Computed values

When RbKAgBr3 (P21/m) is calculated with r2SCAN+rVV10, the Rb 4p electron count per atom (filled states) is 6.0, the rubidium 4p band centre (filled states only, valence band top at zero) is -9.24 eV, the K 3p electron count per atom (filled states) is 6.0, the potassium 3p band centre (filled states only, valence band top at zero) is -11.69 eV, the Ag 4d electron count per atom (filled states) is 9.9 and the silver 4d band centre (filled states only, valence band top at zero) is -2.21 eV.
When Ge₂PdRhSr (I-4m2) is calculated with r2SCAN meta-GGA, the Ge 4p electron count per atom (filled states) is 3.0 and the mean energy of the filled germanium 4p states measured from the Fermi level is -3.35 eV.
When MnNi₃ScZr (R3m) is calculated with r2SCAN meta-GGA, the Ni 3d electron count per atom (filled states) is 8.8 and the mean energy of the filled nickel 3d states measured from the Fermi level is -2.34 eV.
When AlIrSi (Pmn2₁) is calculated with r2SCAN meta-GGA, the Ir 5d electron count per atom (filled states) is 8.1, the mean energy of the filled iridium 5d states measured from the Fermi level is -4.00 eV, the Al 3p electron count per atom (filled states) is 2.1, the mean energy of the filled aluminum 3p states measured from the Fermi level is -4.79 eV, the Si 3p electron count per atom (filled states) is 2.7 and the mean energy of the filled silicon 3p states measured from the Fermi level is -5.18 eV.
When InSc₆Zn₅ (Immm) is calculated with r2SCAN meta-GGA, the Sc 3d electron count per atom (filled states) is 2.1, the mean energy of the filled scandium 3d states measured from the Fermi level is -1.59 eV, the Zn 3d electron count per atom (filled states) is 9.9, the mean energy of the filled zinc 3d states measured from the Fermi level is -7.26 eV, the In 5s electron count per atom (filled states) is 1.3 and the mean energy of the filled indium 5s states measured from the Fermi level is -6.12 eV.
When CLa₂Se (R-3m) is calculated with r2SCAN meta-GGA, the La 5d electron count per atom (filled states) is 1.9, the La 4f electron count per atom (filled states) is 0.2, the mean energy of the filled lanthanum 4f states measured from the Fermi level is -1.22 eV, the C 2p electron count per atom (filled states) is 3.3, the mean energy of the filled carbon 2p states measured from the Fermi level is -0.64 eV and the Se 4p electron count per atom (filled states) is 4.7.
We ran r2SCAN meta-GGA on BaLaNi₂ (Amm2) and found that its Ni 3d electron count per atom (filled states) is 9.0 and its mean energy of the filled nickel 3d states measured from the Fermi level is -1.72 eV.
We ran r2SCAN meta-GGA on AgBi3O6 (P2/m) and found that its O 2p electron count per atom (filled states) is 5.0 and its oxygen 2p band centre (filled states only, valence band top at zero) is -2.72 eV.
We ran r2SCAN meta-GGA on Sc5ZnGa4 (P4/mmm) and found that its Sc 3d electron count per atom (filled states) is 2.0, its mean energy of the filled scandium 3d states measured from the Fermi level is -1.88 eV, its Zn 3d electron count per atom (filled states) is 9.9, its mean energy of the filled zinc 3d states measured from the Fermi level is -7.35 eV, its Ga 4s electron count per atom (filled states) is 1.2 and its mean energy of the filled gallium 4s states measured from the Fermi level is -6.74 eV.
We ran r2SCAN meta-GGA on KErW2O8 (C2/c) and found that its K 3p electron count per atom (filled states) is 6.0, its potassium 3p band centre (filled states only, valence band top at zero) is -10.89 eV, its Er 5d electron count per atom (filled states) is 1.1, its erbium 5d band centre (filled states only, valence band top at zero) is -2.69 eV, its W 5d electron count per atom (filled states) is 3.1 and its tungsten 5d band centre (filled states only, valence band top at zero) is -3.79 eV.
We ran r2SCAN meta-GGA on BaGdKMo₃O₁₂ (C2) and found that its Gd 4f electron count per atom (filled states) is 7.1, its gadolinium 4f band centre (filled states only, valence band top at zero) is -2.33 eV, its Mo 4d electron count per atom (filled states) is 3.4, its molybdenum 4d band centre (filled states only, valence band top at zero) is -3.62 eV, its O 2p electron count per atom (filled states) is 4.8 and its oxygen 2p band centre (filled states only, valence band top at zero) is -1.91 eV.
When AmO₁₂Sb₅ (R-3m) is calculated with r2SCAN meta-GGA, the Sb 5p electron count per atom (filled states) is 1.2, the antimony 5p band centre (filled states only, valence band top at zero) is -5.22 eV, the O 2p electron count per atom (filled states) is 5.0 and the oxygen 2p band centre (filled states only, valence band top at zero) is -3.79 eV.
When Al₆Ir₅Pt (Cmmm) is calculated with r2SCAN meta-GGA, the Ir 5d electron count per atom (filled states) is 8.2, the mean energy of the filled iridium 5d states measured from the Fermi level is -3.72 eV, the Pt 5d electron count per atom (filled states) is 9.0, the mean energy of the filled platinum 5d states measured from the Fermi level is -4.80 eV, the Al 3p electron count per atom (filled states) is 2.1 and the mean energy of the filled aluminum 3p states measured from the Fermi level is -5.40 eV.
We ran r2SCAN+rVV10 on AgCl₆KRe (P-31c) and found that its Cl 3p electron count per atom (filled states) is 5.5 and its chlorine 3p band centre (filled states only, valence band top at zero) is -3.01 eV.
We ran r2SCAN meta-GGA on Ba4GaO (P21/m) and found that its Ba 5p electron count per atom (filled states) is 5.9, its mean energy of the filled barium 5p states measured from the Fermi level is -14.24 eV, its Ga 4s electron count per atom (filled states) is 1.7, its mean energy of the filled gallium 4s states measured from the Fermi level is -5.30 eV, its Ga 4p electron count per atom (filled states) is 3.3 and its mean energy of the filled gallium 4p states measured from the Fermi level is -0.58 eV.
We ran r2SCAN+rVV10 on C7H12CuN5S3 (P21/m) and found that its Cu 3d electron count per atom (filled states) is 9.7, its copper 3d band centre (filled states only, valence band top at zero) is -0.94 eV, its C 2p electron count per atom (filled states) is 2.5, its carbon 2p band centre (filled states only, valence band top at zero) is -6.08 eV, its N 2p electron count per atom (filled states) is 3.8 and its nitrogen 2p band centre (filled states only, valence band top at zero) is -6.02 eV.